Calculated properties

HSE06 predicts that substitutional lead in fcc Ag (1/27 substitution) (remark: doubtful) has a substitution energy E<sub>sub</sub> of 0.08 eV.